First-principles data

SrCaAuAg, (110) thin film, about 8 Å thick, with Cu for the outermost Ag
functional: GGA-PBEsol
mean density of states in a window of roughly ±0.2 eV centred on E<sub>F</sub>: 0.655 states/eV per atom